First-principles data

Crystal  Case  Method  Dipole moment [D]
gaseous Si(CH3)3(OC(CF3)(CHC(CF3)(O)))  -  ωB97X-D3(BJ)  2.38
gaseous IrH(Me-amd)(SiHCl2)(CO)2  Me-amd: N,N'-dimethylacetamidinate  ωB97X-D3(BJ)  5.54